We ran PBEsol+DMFT on monoclinic VSn2Se6 (C2/m) (+3% strain along [010], no Poisson relaxation) and found that its largest lasting moment of a d shell in the paramagnet is 1.345 μB, its largest instantaneous moment of a d shell is 2.091 μB and its mass enhancement of the quasiparticles is 2.174.
When trigonal V4ZrS10 (P-3m1) (lattice fixed to that of Hf4ZrS10) is calculated with PBEsol+DMFT, the largest lasting moment of a d shell in the paramagnet is 1.105 μB, the largest instantaneous moment of a d shell is 1.957 μB and the mass enhancement of the quasiparticles is 2.077.
When cubic V3InN (Pm-3m) is calculated with PBEsol+DMFT, the largest lasting moment of a d shell in the paramagnet is 0.584 μB, the largest instantaneous moment of a d shell is 1.966 μB and the mass enhancement of the quasiparticles is 1.633.
When tetragonal vanadium dioxide (I4_1/a) (lattice fixed to that of NbO2) is calculated with PBEsol+DMFT, the largest lasting moment of a d shell in the paramagnet is 0.973 μB and the largest instantaneous moment of a d shell is 1.571 μB.
When orthorhombic ZrTi5Ga2O2 (Amm2) (lattice fixed to that of Hf5ZrGa2O2) is calculated with PBEsol+DMFT, the largest lasting moment of a d shell in the paramagnet is 0.221 μB, the largest instantaneous moment of a d shell is 1.645 μB and the mass enhancement of the quasiparticles is 1.298.
When monoclinic CrIr2 (C2/m) is calculated with PBEsol+DMFT, the largest lasting moment of a d shell in the paramagnet is 0.365 μB, the largest instantaneous moment of a d shell is 2.070 μB and the mass enhancement of the quasiparticles is 1.205.
When monoclinic TiCr2S6 (C2/m) (uniaxial strain ε = +1.5% along [010]) is calculated with PBEsol+DMFT, the largest lasting moment of a d shell in the paramagnet is 2.555 μB and the largest instantaneous moment of a d shell is 2.948 μB.
We ran PBEsol+DMFT on cubic Fe7Cu (Fm-3m) and found that its largest lasting moment of a d shell in the paramagnet is 1.875 μB, its largest instantaneous moment of a d shell is 2.430 μB and its mass enhancement of the quasiparticles is 4.794.
When NiGeO3 (R32) (R32 order with 88% unlike pairs) is calculated with PBEsol+DMFT (remark: not the ground state), the largest lasting moment of a d shell in the paramagnet is 1.879 μB and the largest instantaneous moment of a d shell is 1.913 μB.
When RuFe2AlC (P4/mmm) is calculated with PBEsol+DMFT, the largest lasting moment of a d shell in the paramagnet is 0.881 μB, the largest instantaneous moment of a d shell is 1.905 μB and the mass enhancement of the quasiparticles is 2.170.
When rhombohedral Ru2CuAl4 (R-3m) is calculated with PBEsol+DMFT, the largest lasting moment of a d shell in the paramagnet is 0.037 μB, the largest instantaneous moment of a d shell is 1.363 μB and the mass enhancement of the quasiparticles is 1.075.
When Mn3Ni (I4/mmm) (at 2 GPa) is calculated with PBEsol+DMFT, the largest lasting moment of a d shell in the paramagnet is 1.024 μB, the largest instantaneous moment of a d shell is 2.292 μB and the mass enhancement of the quasiparticles is 2.134.
We ran PBEsol+DMFT on orthorhombic Co4PtFe (Pmm2) and found that its largest lasting moment of a d shell in the paramagnet is 2.089 μB and its largest instantaneous moment of a d shell is 2.538 μB.
When monoclinic PdGeS2Se (C2/m) is calculated with PBEsol+DMFT, the largest lasting moment of a d shell in the paramagnet is 0.000 μB and the largest instantaneous moment of a d shell is 0.813 μB.
When trigonal RuCoPbO6 (P312) (uniaxial strain ε = -2.25% along [0001]) is calculated with PBEsol+DMFT, the largest lasting moment of a d shell in the paramagnet is 1.329 μB and the largest instantaneous moment of a d shell is 2.062 μB.
We ran PBEsol+DMFT on tetragonal TiNbO4 (I-4m2) and found that its largest lasting moment of a d shell in the paramagnet is 0.818 μB and its largest instantaneous moment of a d shell is 1.361 μB.